First-principles data

orthorhombic LaVP$_2$ in Pcca, orthorhombic
functional: r2SCAN+rVV10
E$_{form}$: -1.29 eV/atom

tetragonal Ca$_7$B$_2$ in P4/mmm, tetragonal
functional: r2SCAN meta-GGA
E$_{form}$: -0.10 eV/atom